DFT (PBE) run on InSc₃N₄ in P4/mmm, No. 123 finished: bulk modulus B = 187 GPa
PET-OMat-S (machine-learned potential) run on ZrTiAs₂ in P6̄m2, No. 187, P-6m2 order with 9% unlike pairs finished: bulk modulus B = 117 GPa
PET-MAD-S 1.6 (machine-learned potential) run on K2CdZnBi2 in P-6m2 finished: bulk modulus B = 22 GPa
DFT (PBEsol) run on Be₃CdS₃Se in R3m, No. 160 finished: bulk modulus B = 78 GPa